- Ga1 N1, Ca_Ga–Ca_Ga pair, -1 charge state, S = 1/2, symmetry close to Cs: DD-PBE0 on HSE06 geometries net spin on all the Ca atoms 0.05 electrons, net spin on all the Ga atoms -0.01 electrons, net spin on all the N atoms 0.96 electrons